Calculated properties

## IrPtSi2 (Pmn2_1, No. 31), Bi_Si center (site 1 of 2), 1 of 16 replaced
SevenNet-l3i5 (machine-learned potential) results
substitution energy E_sub: 2.13 eV

## Hf4CN3 (Pm-3m, No. 221), Zr_Hf center (next to 2 C and 4 N), 1 of 16 replaced
PBE results
mean density of states in a window of roughly ±0.4 eV centred on E_F: 0.284 states/eV per atom

## (001) delta-hafnium nitride surface, 6.7 Å thick film
r2SCAN results
γ_surf: 1.64 J/m^2

## R8 Ge (R-3), neutral Ge vacancy (site 2 of 2), 32-atom cell
GFN1-xTB (tight binding) results
mean density of states in a window of roughly ±0.4 eV centred on E_F: 0.308 states/eV per atom

## GeBiSbTe4 (R3m, No. 160), two-dimensional (2D) nanosheet, 1 monolayer
rev-vdW-DF2 results
remark: doubtful
conduction band minimum below the vacuum level: 4.38 eV

## Ni2Cu3 (Immm)
EAM (force field) results
G_VRH: 61.03 GPa
modulus of elasticity (Hill average): 161.7 GPa

## (001) orthorhombic platinum silicide surface (Pnma, No. 62), 11.8 Å thick film
PBE results
mean density of states in a window of roughly ±0.2 eV centred on E_F: 0.280 states/eV per atom

## (111) fluorite-type nickel disilicide surface, 9.3 Å thick film
LDA results
remark: doubtful: it includes the strain energy of another functional's geometry
γ_surf: 1.27 J/m^2